DFT results

1. Mg3Sc3Pd2Au in P-62m, no. 189, (10-10) facet, 18.7 Å thick layer: HSE06 DOS within ~0.2 eV of E_F 0.641 states/eV per atom
2. MgRu2Sn2 in P4/mbm, (100) surface, 3.7 Å film: r2SCAN (remark: doubtful) DOS within ~0.2 eV of E_F 0.678 states/eV per atom
3. Pu2Pd2In in P4/mbm, no. 127: LDA (remark: not the ground state) DOS within ~0.2 eV of E_F 3.627 states/eV per atom, spin polarisation near the Fermi level 83.00 %, largest local spin magnetic moment μ_spin 4.805 μB
4. Sr2Pd2Bi3, (100) slab, ca. 11 Å thick, in the ordered crystal's own setting, outermost Bi sites occupied by P: r2SCAN (remark: doubtful) DOS within ~0.2 eV of E_F 0.281 states/eV per atom
5. Ti2V2CN3 in R-3m, no. 166, (11-20) facet, 4.4 Å thick layer: LDA DOS within ~0.2 eV of E_F 0.626 states/eV per atom
6. Sc2NiGa, (110) slab, film thickness ~9 Å, plane indexed on the ordered lattice: v2-sregTM DOS within ~0.2 eV of E_F 0.802 states/eV per atom
7. LaZnSi in P-6m2, no. 187: HSE06 DOS within ~0.2 eV of E_F 0.520 states/eV per atom, Fermi velocity averaged over the Fermi surface 4.503 10⁵ m/s
8. BaPdSn3, (100) film, about 10 Å thick: PBEsol (remark: doubtful) DOS within ~0.2 eV of E_F 0.453 states/eV per atom